compound	symmetry	case	method	remark	result
low-density amorphous InGaZnO4 (4.75 g/cm³)	-	O atom (bonded to 2 Ga and 1 Zn; 3.61 Å from the defect) at an O vacancy holding one H (charge +1; as H on metal; the missing O was bonded to 2 In and 1 Ga; nearest metals Ga at 1.9 Å, In at 2.4 Å, In at 2.9 Å, Zn at 3.3 Å and Zn at 4.0 Å)	r2SCAN meta-GGA	such values missed their lab check; a learned potential made the glass	¹⁷O quadrupole coupling C_Q (eQV_zz/h) 5.44 MHz; EFG asymmetry parameter η 0.64
bimolecular gas-phase abstraction step H + SnCl4 → SnCl3 + HCl	-	-	ωB97M-V//ωB97X-D3(BJ)	-	heat of reaction ΔH at 298 K -84.4 kJ mol⁻¹; reaction Gibbs free energy (T = 100 °C, p = 1 bar) -105.6 kJ mol⁻¹; reaction Gibbs free energy (T = 200 °C, p = 1 bar) -111.2 kJ mol⁻¹; reaction Gibbs free energy (T = 300 °C, p = 1 bar) -116.4 kJ mol⁻¹; reaction Gibbs free energy (T = 400 °C, p = 1 bar) -121.4 kJ mol⁻¹
aqueous protolytic equilibrium [Ta(OH)3(H2O)3]²⁺ ⇄ [Ta(OH)4(H2O)2]⁺ + H⁺	-	-	ωB97M-V/SMD//B3LYP-D4 with 12 explicit outer waters plus a DLPNO-CCSD(T) correction found without them	the same calculation in ωB97M-V/SMD missed its lab check; the method's mean absolute error on like measurements is 1.9 log units	acid dissociation constant (pKa) at 25 °C 0.3
α-quartz silica	-	Ga on the Si site paired with H at an interstitial site (Ga(Si)–H(i)), charge -1, spin 1/2, about C1 symmetry, nucleus: O with 2 Si at 1.60 Å, 2.89 Å from the atom with the most spin	PBEsol on HSE06 geometries	this charge is never the stable one	isotropic part of the ¹⁷O hyperfine tensor -75.1 MHz; anisotropic part b of the ¹⁷O hyperfine interaction (A∥ = a_iso + 2b) -7.22 MHz; ¹⁷O NQCC -5.43 MHz; N↑ − N↓ in the atom's Voronoi cell 0.090 electrons
antipolar Pbca phase of ZrO2 with 6.25% of the cations replaced by Gd, another 6.25% by Sc and 3.12% of the O atoms removed for charge compensation	-	zero stress, one Zr28Gd2Sc2O62 special quasirandom structure (SQS)	DFT-LDA	not checked against measurements	pseudocubic short-axis length 5.030 Å; intermediate pseudocubic lattice parameter 5.063 Å; longest pseudocubic lattice parameter 5.191 Å
SiH2⁻ formation by electron impact on gas-phase Si2H4 (ion-pair channel, with SiH2⁺ as co-product)	-	parent molecule: disilene	B2GP-PLYP-D3(BJ)//ωB97X-D3(BJ)	not checked against measurements	0 K thermochemical threshold energy 10.51 eV
Ta(CH3)3Cl2(ads) → Ta(CH3)3Cl(ads) + Cl(ads) on Al-terminated Al3Ta(110)	-	-	harmonic transition-state theory on RPBE//rev-vdW-DF2	an adsorbed state has a lower form, perhaps behind a barrier; the reactant is unbound in this method, so this means little	decadic logarithm of the forward rate coefficient in s⁻¹ at 200 °C 5.6; decadic logarithm of the forward rate coefficient in s⁻¹ at 300 °C 6.7; decadic logarithm of the forward rate coefficient in s⁻¹ at 400 °C 7.4
zinc selenide	F-43m	sessile Lomer edge dislocation, Burgers vector b = 1/2⟨110⟩, ξ = ⟨110⟩, glide on (001), lowest-energy core configuration among those tried, dipole supercell, d_core–core = 19 Å	r2SCAN meta-GGA	not checked against measurements; the crystal between the cell's cores is strongly sheared	smallest bond angle in the selenium-core dislocation structure 90 degrees; widest bond angle at the selenium core 126 degrees; minimum relative change in atomic Voronoi volume at the Se core, relative to bulk -8.5 %; max. ΔV/V_bulk of the atomic Voronoi cells at the Se core 19.5 %
InAs (F-43m) with Be replacing 1.56% of the In atoms (2.8×10²⁰ cm⁻³)	-	host at its undoped r2SCAN+rVV10 lattice constants, with regularly spaced neutral dopants	r2SCAN meta-GGA	not checked against measurements	Δ(E_VBM − EF) on switching on spin-orbit coupling for the pristine host in the rigid-band approximation (RBA) at the same p-type carrier density 0.083 eV
one Ni atom on free-standing pristine monolayer GaSe	-	at the transition state for passing through	r2SCAN+rVV10	-	out-of-plane distance from the centre plane of the sheet 0.88 Å; Bader partial charge of nickel -0.04 e; Hirshfeld spin population of Ni, N↑ − N↓ 0.00 μB; net magnetic moment (spin) 0 μB; shortest Ni-Ga distance 2.22 Å; shortest Ni-Se distance 2.54 Å
gas-phase DEA channel CF3CF=CHF + e⁻ → CF3CCHF⁻ + F	-	parent molecule: (Z)-1,2,3,3,3-pentafluoropropene	PBE0-D3(BJ)//ωB97X-D3(BJ)	not checked against measurements	0 K thermochemical threshold energy 2.62 eV
gas-phase reaction AsMe2(OMe) → AsMe2 + OMe	-	-	a collision-limit estimate on r2SCAN-D4//PBE0-D3(BJ)	not checked against measurements	log10 k∞ (s⁻¹), upper bound, 200 °C -12.1; log10 k∞ (s⁻¹), upper bound, 300 °C -6.7; log10 k∞ (s⁻¹), upper bound, 400 °C -3.0